Simulation summary

With PBEsol, we obtain for In3Ga3PAs5 [Cm] a shear modulus (Hill average) of 33.04 GPa, a Young's modulus (Hill average) of 84.26 GPa, a Poisson's ratio (Hill average) of 0.275 and a Vickers hardness (empirical estimate) of 4.990 GPa.
With MACE-MPA-0 (machine-learned potential), we obtain for TiCo<sub>5</sub>Al<sub>4</sub> [P4/mmm, No. 123] a shear modulus (Hill average) of 94.80 GPa, a Young's modulus (Hill average) of 241.7 GPa, an elastic constant C11 of 259.6 GPa, an elastic constant C12 of 133.5 GPa, an elastic constant C13 of 137.7 GPa and an elastic constant C33 of 271.7 GPa.
Calculations on MnInSn [P4/mbm, No. 127] with MACE-MPA-0 (machine-learned potential) yield a shear modulus (Hill average) of 30.50 GPa, a Young's modulus (Hill average) of 75.37 GPa, an elastic constant C11 of 89.51 GPa, an elastic constant C12 of 35.13 GPa, an elastic constant C13 of 29.42 GPa and an elastic constant C33 of 66.29 GPa.
Calculations on Zr<sub>12</sub>AlGaO<sub>2</sub> [R-3, No. 148] with SevenNet-0 (machine-learned potential) yield a shear modulus (Hill average) of 14.10 GPa, a Young's modulus (Hill average) of 40.56 GPa, an elastic constant C11 of 140.9 GPa, an elastic constant C12 of 93.81 GPa, an elastic constant C13 of 87.82 GPa and an elastic constant C33 of 171.2 GPa.
With EAM (force field), we obtain for Pt<sub>7</sub>Cu<sub>5</sub> [P4mm, No. 99] a shear modulus (Hill average) of 58.28 GPa, a Young's modulus (Hill average) of 159.5 GPa, an elastic constant C11 of 294.2 GPa, an elastic constant C12 of 148.9 GPa, an elastic constant C13 of 180.1 GPa and an elastic constant C33 of 220.2 GPa.
With PBEsol, we obtain for Ga8PAs6Sb [Cm] a shear modulus (Hill average) of 41.60 GPa, a Young's modulus (Hill average) of 103.5 GPa, a Poisson's ratio (Hill average) of 0.244 and a Vickers hardness (empirical estimate) of 6.282 GPa.
Calculations on Fe<sub>3</sub>Al<sub>2</sub>Si [P6<sub>3</sub>/mmc, No. 194] with MACE-MPA-0 (machine-learned potential) yield a shear modulus (Hill average) of 69.47 GPa, a Young's modulus (Hill average) of 183.4 GPa, an elastic constant C11 of 284.6 GPa, an elastic constant C12 of 134.6 GPa, an elastic constant C13 of 95.66 GPa and an elastic constant C33 of 306.2 GPa.
With MACE-MPA-0 (machine-learned potential), we obtain for VFeGa [I4mm, No. 107] a shear modulus (Hill average) of 64.80 GPa, a Young's modulus (Hill average) of 168.1 GPa, an elastic constant C11 of 170.0 GPa, an elastic constant C12 of 110.2 GPa, an elastic constant C13 of 119.0 GPa and an elastic constant C33 of 225.0 GPa.
Calculations on K4LiAg3Se4 [I-42m] with PET-MAD-S 1.6 (machine-learned potential) yield a shear modulus (Hill average) of 14.33 GPa, a Young's modulus (Hill average) of 36.69 GPa, a highest zone-centre vibration of the computed cell of 275.1 cm⁻¹, an energy of mixing from KAgSe and KLiSe in the P4/nmm structure of 4.434 meV/atom, a Poisson's ratio (Hill average) of 0.280 and a longitudinal speed of sound in a polycrystal of 3.308 km/s.
With EAM (force field), we obtain for Pd<sub>5</sub>Ag<sub>3</sub> [Cmmm, No. 65] a shear modulus (Hill average) of 40.51 GPa, a Young's modulus (Hill average) of 111.9 GPa, a Poisson's ratio (Hill average) of 0.381, a longitudinal speed of sound in a polycrystal of 4.279 km/s, a transverse speed of sound in a polycrystal of 1.876 km/s and an elastic Debye temperature of 253.3 K.
Calculations on Rb<sub>4</sub>SSe [P4/mmm, No. 123] with PET-OMat-S+D3(BJ) (machine-learned potential) yield a shear modulus (Hill average) of 6.72 GPa, a Young's modulus (Hill average) of 17.71 GPa, an elastic constant C11 of 24.36 GPa, an elastic constant C12 of 13.65 GPa, an elastic constant C13 of 10.31 GPa and an elastic constant C33 of 27.74 GPa.
Calculations on GaAl<sub>2</sub>As<sub>3</sub> [Pmn2<sub>1</sub>, No. 31] with PET-OMAD-S (machine-learned potential) yield a shear modulus (Hill average) of 36.55 GPa, a Young's modulus (Hill average) of 92.58 GPa, a Poisson's ratio (Hill average) of 0.267, a Vickers hardness (empirical estimate) of 5.519 GPa, a longitudinal speed of sound in a polycrystal of 5.216 km/s and a transverse speed of sound in a polycrystal of 2.943 km/s.
With LDA, we obtain for lead(II) sulfide (PbS) [P6<sub>3</sub>/mmc, No. 194] a shear modulus (Hill average) of 27.56 GPa, a Young's modulus (Hill average) of 72.09 GPa, an elastic constant C11 of 79.35 GPa, an elastic constant C12 of 45.02 GPa, an elastic constant C13 of 51.58 GPa and an elastic constant C33 of 122.3 GPa. Measurements on PbS (Fm-3m) find a Young's modulus of 70.2 GPa (300 K, from measured sound speeds, ultrasonic pulse-echo). Measurements on PbS (galena, Fm-3m) find a shear modulus of 31.9 GPa (298 K, isotropic average).
With MACE-MPA-0 (machine-learned potential), we obtain for VCr2Pt8 [Immm] a shear modulus (Hill average) of 78.88 GPa, a Young's modulus (Hill average) of 207.1 GPa, a Poisson's ratio (Hill average) of 0.312, a longitudinal speed of sound in a polycrystal of 4.187 km/s, a transverse speed of sound in a polycrystal of 2.187 km/s and an elastic Debye temperature of 290.9 K.
Calculations on Sr<sub>6</sub>AsPSb<sub>2</sub> [Pmm2, No. 25] with PET-MAD-S 1.6+D3(BJ) (machine-learned potential) yield a shear modulus (Hill average) of 23.64 GPa, a Young's modulus (Hill average) of 58.43 GPa, a highest zone-centre vibration of the computed cell of 224.8 cm⁻¹, an energy of mixing from Sr3AsSb and Sr3PSb in the Pmmn structure of 0.971 meV/atom, a Poisson's ratio (Hill average) of 0.236 and a longitudinal speed of sound in a polycrystal of 4.016 km/s.
With PBEsol, we obtain for Al<sub>3</sub>BAs<sub>3</sub>P [Cm, No. 8] a shear modulus (Hill average) of 49.55 GPa, a Young's modulus (Hill average) of 124.6 GPa, a highest zone-centre vibration of the computed cell of 668.1 cm⁻¹, an energy of mixing from Al3BAs4 and Al3BP4 in the Cm structure of -14.33 meV/atom, a Poisson's ratio (Hill average) of 0.258 and a Vickers hardness (empirical estimate) of 7.482 GPa.